First-principles data

Within r²SCAN molecular dynamics, a recoiling N atom in gallium mononitride (GaN) [P6$_3$mc, No. 186] (wurtzite phase, PKA bonded to 4 Ga, 192 atoms, T = 0 K, launched ~3° off [000-1] and 3° off the vector to a bonded neighbor, aimed to miss the Ga atom 1.9 Å ahead by 0.1 Å) is found to have a farthest excursion of the struck atom (after a recoil of 35.7 eV) of 1.88 Å, a farthest excursion of the struck atom (after a recoil of 42.8 eV) of 1.94 Å, a farthest excursion of the struck atom (after a recoil of 51.4 eV) of 3.06 Å and a farthest excursion of the struck atom (after a recoil of 61.6 eV) of 3.23 Å.
Within r²SCAN molecular dynamics, a recoiling Mg atom in MgO [Fm-3m] (bonded to 6 O, 184-atom cell at 0 K, kicked along [-1 -0.88 -0.23], 42° from pointing at a bonded neighbour, on a line that passes 0.6 Å from the Mg atom 2.9 Å ahead) is found to have a farthest excursion of the struck atom (after a recoil of 11.9 eV) of 1.45 Å, a farthest excursion of the struck atom (after a recoil of 14.3 eV) of 1.63 Å, a farthest excursion of the struck atom (after a recoil of 17.2 eV) of 1.81 Å, a farthest excursion of the struck atom (after a recoil of 20.6 eV) of 1.97 Å, a farthest excursion of the struck atom (after a recoil of 24.8 eV) of 2.13 Å and a farthest excursion of the struck atom (after a recoil of 29.7 eV) of 2.27 Å.
A recoiling B atom in boron nitride (BN) [F-43m, No. 216] (T = 0 K, N = 184 atoms, CN = 4 (N), PKA direction [0.27 -0.77 1], 48° off the PKA→N bond vector, impact parameter b = 0.6 Å to B 2.5 Å ahead) was studied in r²SCAN molecular dynamics, where its farthest excursion of the struck atom (after a recoil of 11.9 eV) equals 1.30 Å, its farthest excursion of the struck atom (after a recoil of 14.3 eV) equals 1.50 Å, its farthest excursion of the struck atom (after a recoil of 17.2 eV) equals 1.72 Å, its farthest excursion of the struck atom (after a recoil of 20.6 eV) equals 1.95 Å, its farthest excursion of the struck atom (after a recoil of 24.8 eV) equals 2.41 Å and its farthest excursion of the struck atom (after a recoil of 27.1 eV) equals 2.74 Å.
A recoiling O atom in indium gallium zinc oxide (InGaZnO$_4$) (layered, Ga/Zn-ordered structure, axes b < a < c, bonded to 3 In and 1 Zn, 182-atom cell at 0 K, kicked about 3° off [001], 60° from pointing at a bonded neighbour, on a line that passes 1.7 Å from the Zn atom 4.1 Å ahead) was studied in r²SCAN molecular dynamics (remark: may be off, as a trajectory didn't conserve energy well), where its farthest excursion of the struck atom (after a recoil of 14.3 eV) equals 3.96 Å.